Simulation summary

Q: What does LAK on r2SCAN geometries give for an O atom (bonded to 2 In and 1 Ga; to 2 In, 1 Ga and 1 Zn without the defect; 3.06 Å from the defect) at an O vacancy holding two H (charge +2; as one H on metal and a hydroxyl; the missing O was bonded to 2 In and 1 Ga; nearest metals Ga at 1.8 Å, In at 2.3 Å, In at 2.4 Å, Ga at 3.2 Å and In at 3.4 Å) in low-density a-InGaZnO<sub>4</sub> model with ρ = 5.24 g·cm⁻³ (remark: such values missed their lab check; a learned potential made the glass)?
A: The quadrupole coupling C_Q of ¹⁷O is 3.05 MHz.